First-principles data

Formula; Space group; Case; Theory; Result
HfNb5; #12; -; DFT-HSE06; mean atomic volume 18.6 Å^3/atom
RuIrLa4Ca4; #139; +1% isotropic strain within the (001) plane; DFT-HSE06; "mean density of states in a window of roughly ±0.2 eV centred on E_F 0.618 states/eV per atom; E_strain 1.843 meV atom⁻¹; average in-plane normal stress (+ tensile, − compressive) 0.823 GPa"
dilithium peroxide; #189; under an applied pressure of 9 GPa; DFT-r2SCAN; "κ_l,avg (300 K) 14.92 W/mK; lattice thermal conductivity perpendicular to the c axis at 300 K 14.15 W/mK; κ_L along the c axis at 300 K 16.45 W/mK; isotopically pure lattice thermal conductivity κ_pure at 300 K, averaged over x, y and z 15.04 W/mK"
B2 PdAl; Pm-3m; -1.2% biaxial strain in the (001) plane; HISS; calculated electronic band gap 0.00 eV
Al2Sr2O5; #12; -; MACE-MPA-0 (machine-learned potential); mean atomic volume 13.2 Å^3/atom
Pb7Ge4Si; P3m1; -; DFT-HSE06; mean atomic volume 33.0 Å^3/atom
SrZrO3; Imma; -; DFT-HSE06; calculated smallest direct gap 5.296 eV
ordered SrZn1.5Hg0.5Al2; #38; -; DFT-HSE06; calculated electronic band gap 0.00 eV
Rb2Cs2OAt2; #139; -; PBE0; "C33 16.70 GPa; C44 1.74 GPa; VRH Poisson's ratio 0.305"
rhombohedral lanthanum gallium oxide; #167; -; DFT-r2SCAN; "average electronic part of the relative permittivity 4.647; direction-averaged n(0) 2.156; birefringence (n_e − n_o) -0.052"
GaAgFr2F6; #225; -1.5% isotropic strain within the (111) plane; HSE03; calculated electronic band gap 4.55 eV
PtSbTe; #31; -; DFT-PBEsol; bulk modulus B 105 GPa